Within DD-r²SCAN, Sn incorporated on the Hf sublattice (Sn_Hf) in monoclinic HfO2 (net spin 1 μB at charge -1 and 0 μB at charge -2) (remark: one charge is never the lowest (negative U)) is found to have a mass-weighted displacement ΔQ between charge states -1 and -2 of 2.09 amu^½ Å and a ΔR_max between charge states -1 and -2 of 0.19 Å.
Within HSE06, a vacancy of O in InGaZnO4 in P2/m (with its cations ordered, on the O site with 1 Ga + 3 In neighbours at a mean 2.15 Å, net spin 0 μB at charge +2 and 1 μB at charge +1, in a metastable form at charge +1) (remark: one charge is never the lowest (negative U)) is found to have a mass-weighted displacement ΔQ between charge states +2 and +1 of 3.62 amu^½ Å and a ΔR_max between charge states +2 and +1 of 0.24 Å.